Computed values

Q: What does optB88-vdW//r2SCAN+rVV10 give for the reaction Hf(NMe2)4 → C8H23HfN4* + H* (by C-H scission; Hf(NMe2)4 = tetrakis(dimethylamido)hafnium) at a full inhibitor layer of butanethiol (bound by BuSH → C4H9S* + H*; 2.5 per nm²), less one molecule per cell, on clean TiC(100) (1.21 nm² supercell) (remark: not checked against measurements; crowded by its periodic images)?
A: The activation barrier (from the adsorbed state) is 1.99 eV.